First-principles data

- hexagonal ZrPtAl (P-62c): DFT (r2SCAN) a-axis plasma energy 1.2 eV, c-axis plasma frequency 3.3 eV